Crystal; System; Functional; Shortest Mg-C distance (center to ligand) [Å]; Longest Mg-C distance (center to ligand) [Å]; C-Mg-Cp angle [degrees]
gaseous MgCp(iPr)⁺; doublet, cation of: (cyclopentadienyl)(isopropyl)magnesium; ωB97X-D3(BJ); 2.237; 2.264; 175
gaseous MgCp(CF3)⁺; doublet, cation of: (cyclopentadienyl)(trifluoromethyl)magnesium; ωB97X-D3(BJ); 2.112; 2.467; 176